First-principles data

When monoclinic MoW2N3 (Cm) is calculated with AM05, the electronic DOS in a window of about ±0.2 eV centered on the Fermi energy is 0.516 states/eV per atom. When cubic Hf2MoPt (Fm-3m) is calculated with DFT (r2SCAN), the electronic DOS in a window of about ±0.2 eV centered on the Fermi energy is 0.316 states/eV per atom, the Fermi-surface average of vF is 4.270 10⁵ m/s, the Hill shear modulus is 90.24 GPa, the polycrystalline Young's modulus (Hill) is 234.2 GPa, the elastic stiffness constant C11 is 337.8 GPa and the elastic stiffness constant C12 is 120.1 GPa.